Mo4Co2CuNi (space group Pmm2) (2 + 2 superlattice) was studied in r2SCAN+rVV10, where its theoretical band gap Eg equals 0.00 eV.